Computed values

According to Stillinger-Weber (force field), trigonal Hg₆SeS₂Te₃ (No. 157) has an elastic constant C44 of 15.64 GPa, a Poisson's ratio (Hill average) of 0.352, a longitudinal speed of sound in a polycrystal of 2.961 km/s, a transverse speed of sound in a polycrystal of 1.416 km/s and an elastic Debye temperature of 153.2 K.
At the PET-MAD-S 1.6 (machine-learned potential) level, trigonal ScInN₂ (No. 156) shows an elastic constant C44 of 53.80 GPa.
According to PET-OMAD-S (machine-learned potential), trigonal InGaBSb₃ (No. 156) has an elastic constant C44 of 7.44 GPa.
According to SevenNet-l3i5+D3(BJ) (machine-learned potential), rhombohedral Al₂SeS (No. 160) has an elastic constant C44 of 1.75 GPa.